rutile RuO2 was studied in LAK, where its m_spin(Ru) equals 0.96 Bohr magnetons.